Computed values

PBEsol predicts that a Ge-on-Al substitution (site 1 of 2) in ZnAl₂Se₄ (zinc aluminum selenide) (space group No. 82) (site fraction 1/10) has a net spin moment of the cell of 0.954 μB and a largest spin moment on one atom of 0.117 μB.